* TiMoN in P4/nmm: r²SCAN+D3(BJ)-ATM average DOS within approximately ±0.4 eV of the Fermi level 0.526 states/eV per atom
* monoclinic Y6BiSe5 in C2/m: mBEEF average DOS within approximately ±0.4 eV of the Fermi level 0.450 states/eV per atom